- TlCrF6 in R-3, with the lattice vectors of MoTlF6: r2SCAN net magnetic moment 0.4 μB/atom
- Pd3Pt2Fe3 in P-4m2, (001)-plane biaxial strain: +3%: PBEsol net magnetic moment 1.3 μB/atom
- MnCo7 in P-6m2: BLYP (remark: doubtful) net magnetic moment 0.8 μB/atom
- FeMn2Si in F-43m: OFR2 (remark: doubtful) net magnetic moment 0.5 μB/atom